Calculated properties

TiPt2S2Se4 (space group P3m1) (-1.5% biaxial strain in the (0001) plane) was studied in HSE06+D3(BJ), where its electronic DOS in a window of about ±0.2 eV centered on the Fermi energy equals 0.135 states/eV per atom, its strain energy Es equals 5.302 meV/atom and its ⟨σ∥⟩ (tension positive) equals -2.972 GPa.